amorphous Al2O3 with 7.2 OH per nm², surface Al atom (bonded to 3 O, and to C of the adsorbate; 0.8 Å below the adsorbate-free surface's top heavy atom) beside intact adsorbed CF2, coverage 0.90 per nm² by r²SCAN+rVV10 (remark: one small patch, and a learned potential made the glass; the surface is metastable, as it has a lower form; at best metastable, as a reacted form is lower; a bond of the surface opens) => smallest bonded Al–O distance 1.71 Å, d$_{max}$(Al–O) 1.82 Å, distance from surface Al to the bonded C atom of the adsorbate 2.00 Å